Simulation summary

r2SCAN run on GdMoO5 (space group P21/c) finished: net moment = 0.0 μB/atom
r²SCAN+U run on MnAsO4 (space group P2_1/c) finished: net moment = 0.7 μB/atom
r²SCAN+U run on Li2VF6 (space group P42/mnm) finished: net moment = 0.1 μB/atom
r2SCAN run on Ru2O2F3 (space group C2/c) finished: net moment = 0.0 μB/atom
r2SCAN run on Ti2Yb2O7 (space group Fd-3m) finished: net moment = 0.2 μB/atom
r²SCAN+U run on Li2CoS2O8 (space group P2_1/c) finished: net moment = 0.0 μB/atom
r²SCAN+U run on MnAsO4·H2O (space group C2/c) finished: net moment = 0.0 μB/atom
r²SCAN+U run on NiBiO3 (space group R3) finished: net moment = 0.0 μB/atom